Computed values

| Compound | Space group | Case | Theory | Remark | Result |
|---|---|---|---|---|---|
| TaSi(0 0 1) surface | P213 | slab thickness = 5.0 Å | DFT (r2SCAN) | - | DOS near EF (about ±0.2 eV) 0.609 states/eV per atom |
| IrIn2 | I4/mcm | (101) surface, 6.4 Å film | HSE03+SOC | doubtful: it includes the strain energy of another functional's geometry | γ_surf 0.83 J/m2 |
| BeGePAs | I212121 | C-on-P substitution, 1 of 16 replaced | PET-OMat-S (machine-learned potential) | - | ΔE_sub 2.10 eV |
| Mn5Ge | Cmmm | - | optPBE-vdW | doubtful: it includes the strain energy of another functional's geometry | enthalpy of formation -0.04 eV/atom |
| BaCaAg2As2 | P-3m1 | - | WC | - | theoretical ε(lowest unoccupied) − ε(highest occupied) 0.000 eV |
| MgMnVP2O8F2 | P-1 | neutral missing P atom, 30-atom host supercell | hybrid DFT (HSE06) | doubtful: the result may have an error that comes from the set-up or the analysis | maximum spin magnetic moment on a single atom 3.195 μB |
| Co2Ge3O8 | C2/m | Sn-on-Ge substitution (site 2 of 2), 1 of 6 replaced | DFT (r2SCAN) | - | a 9.712 angstrom; b-axis lattice constant 5.839 angstrom; lattice parameter c 4.962 angstrom; average distance from the dopant site to its 6 nearest neighbors 2.054 angstrom; volume change per atom 2.902 % |
| Pt2NiSi4 | R-3m | (11-20) surface, 9.4 Å film | HSE12s | doubtful: it includes the strain energy of another functional's geometry | γ_surf 1.38 J/m2 |
| LaPdNi3B | P6/mmm | Mn-on-Ni substitution, 1 of 18 replaced | DFT (r2SCAN) | - | a 5.182 angstrom; lattice parameter c 7.176 angstrom; average distance from the dopant site to its 2 nearest neighbors 2.194 angstrom; volume change per atom 0.985 % |
| Zr4S7Se | P3m1 | - | vdW-DF3-opt1 | - | theoretical largest energy gap near the Fermi level 0.486 eV; theoretical ε(lowest unoccupied) − ε(highest occupied) 0.486 eV |
| Ag2In2STe3 | C2 | - | TM | doubtful: this method may have relaxed the cell to another structure than the given one | enthalpy of formation -0.22 eV/atom |
| MnPt2Cu5 | Pbam | neutral Pt-on-Mn antisite, 32-atom cell, from the pure elements | DFT (PBEsol) | - | energy of formation 0.20 eV |
| MgNb2S4 | Pnnm | (100) surface, 8.6 Å film | DFT (r2SCAN) | - | E_vac − EF 4.41 eV |
| OsRuP4(1 1 0) surface | P2/m | slab thickness = 5.0 Å | BLYP | - | EA 4.28 eV |
| B1 ZnO | - | Ag-on-Zn substitution, 1 of 16 replaced | DFT (r2SCAN) | - | ΔE_sub 3.71 eV |
| Zr3PdCu2Al3 | P-62m | Ag-on-Cu substitution, 1 of 12 replaced | DFT (r2SCAN) | - | a 6.601 angstrom; lattice parameter c 4.059 angstrom; average distance from the dopant site to its 9 nearest neighbors 2.797 angstrom; volume change per atom 0.704 % |